{"compound": "NaLiNb2O6", "space_group": "R3, No. 146", "system": "neutral niobium interstitial (Nb_i), 40-atom cell, from the pure elements", "method": "LDA", "E_form [eV]": 1.67}
{"compound": "HfSnSSe3", "space_group": "P3m1, No. 156", "system": "neutral sulfur-on-hafnium antisite defect (SHf), 24-atom cell, from the pure elements", "method": "PBE+D3(BJ)", "E_form [eV]": 5.24}
{"compound": "Al6P5As", "space_group": "P-4m2", "system": "neutral As-on-P antisite (site 3 of 3), 48-atom cell, from the pure elements", "method": "PBE", "remark": "doubtful: it includes the strain energy of another functional's geometry", "E_form [eV]": 0.39}
{"compound": "KPb2", "space_group": "Fd-3m, No. 227", "system": "neutral lead interstitial (Pb_i), 24-atom cell, K-rich", "method": "PBEsol+D3(BJ)", "remark": "doubtful", "E_form [eV]": 1.95}
{"compound": "Ta4C3", "space_group": "R3m, No. 160", "system": "neutral vacancy on the tantalum sublattice (VTa) (site 4 of 4), 28-atom cell, C-rich", "method": "PET-MAD-S 1.6 (machine-learned potential)", "E_form [eV]": 4.07}
{"compound": "4H-barium manganite", "system": "neutral vacancy on the manganese sublattice (VMn), 40-atom cell, from the pure elements", "method": "PBEsol", "remark": "not the ground state; doubtful", "E_form [eV]": 5.57}
{"compound": "Al2PAs", "space_group": "R3m", "system": "neutral P vacancy, under +1.2% of biaxial strain in the (0001) plane ({111} on the underlying cubic axes), 28-atom cell, from the pure elements", "method": "r²SCAN+rVV10", "remark": "doubtful: it includes the strain energy of another functional's geometry", "E_form [eV]": 4.86}
{"compound": "ordered Cd0.25Zn0.75O", "space_group": "P3m1, No. 156", "system": "neutral vacancy on the cadmium sublattice (VCd) (site 2 of 2), 48-atom cell, from the pure elements", "method": "r2SCAN", "E_form [eV]": 5.00}
{"compound": "CuBiSCl2", "space_group": "Cmcm", "system": "neutral Bi-on-S antisite, 30-atom cell, from the pure elements", "method": "MACE-MPA-0 (machine-learned potential)", "remark": "doubtful: it includes the strain energy of another functional's geometry", "E_form [eV]": 2.33}
{"compound": "GaAl2PAs2", "space_group": "P3m1, No. 156", "system": "neutral interstitial lithium atom (Li_i), 24-atom cell, from the pure elements", "method": "LDA", "remark": "doubtful: it includes the strain energy of another functional's geometry", "E_form [eV]": 0.21}
{"compound": "ordered CoGe0.25Si0.75", "space_group": "R3, No. 146", "system": "neutral silicon-on-cobalt antisite defect (SiCo) (next to 6 Co, 1 Ge and 6 Si), 32-atom cell, from the pure elements", "method": "MACE-MPA-0 (machine-learned potential)", "E_form [eV]": 2.90}
{"compound": "ordered Ge0.5Si2.5N4", "space_group": "Pm, No. 6", "system": "neutral vacancy on the nitrogen sublattice (VN) (site 6 of 8), 28-atom cell, from the pure elements", "method": "PBEsol", "E_form [eV]": 5.62}